According to HSE06, a Ti-for-W substitution (TiW) (site 2 of 2) in monoclinic tungstia in P2$_1$/c (1 of 8 replaced) has a calculated HOMO-LUMO gap of 1.900 eV, a total magnetization of the cell of 2 μ_B and a maximum atom-resolved spin moment of 0.705 μ_B.